Compound  Case  Method  Remark  Mean optical dielectric constant
tetragonal (P42/nmc) ZrO$_{2}$ co-doped with La on 3.12% and Gd on 3.12% of the cation sites, with compensating vacancies on 1.56% of the O sites  0 GPa, Zr$_{30}$LaGdO$_{63}$ quasirandom supercell, single configuration  HSE06 hybrid DFT  not checked against measurements  4.67